Within DFT (r2SCAN), SrInO6I (P312) is found to have an atomic volume of 14.8 Å3/atom.